First-principles data

Task: estimate the r²SCAN result for Ta$_{2}$Mo$_{4}$C$_{3}$N$_{3}$ (No. 189).
Answer: rigidity modulus 260 GPa and elastic modulus (E) 629 GPa